- PbHg3Sr [I4mm]: r2SCAN mean atomic volume 29.4 A^3/atom
- Ga3Ni2Li [P-3m1]: r2SCAN mean atomic volume 12.2 A^3/atom
- NiYH3 [Pm-3m]: r2SCAN ΔH_f -0.50 eV/atom
- Sn2PbBaO6 [R3]: HSE06 calculated bandgap energy 2.63 eV
- MoCuLiO4 [I-4]: r²SCAN+D4 net magnetic moment μ 0.00 Bohr magnetons per atom
- Ta3AlC2 [P63/mmc]: anisotropic Eliashberg theory in PBEsol T_c obtained by solving the anisotropic Eliashberg equations 0.0 K
- TlKSe2 [I-42d]: r2SCAN calculated bandgap energy 0.94 eV
- Zr5Na2Se8 [C2/m]: r2SCAN spectral width of the transparent region above the lowest plasmon frequency 0.00 eV, hyperbolic bandwidth 0.00 eV, chroma in the L*a*b* color space 12, CIELAB L* 48, CIE a* 2, CIE 1976 colour parameter b* -12
- Sr2BH4I3 [Pm]: LDA crystal density 4.01 g/cc
- K2ZnGeSe4 [I-4]: an optimally tuned hybrid (PBE-based, with a spin-orbit correction) calculated difference between the minimum direct gap and the fundamental gap with the optimally tuned hybrid functional 0.00 eV
- rock salt silver monobromide [Fm-3m]: an optimally tuned hybrid (PBE-based, with a spin-orbit correction) calculated difference between the minimum direct gap and the fundamental gap with the optimally tuned hybrid functional 1.71 eV
- D022 VAl3 [I4/mmm]: PBE net magnetic moment μ 0.00 Bohr magnetons per atom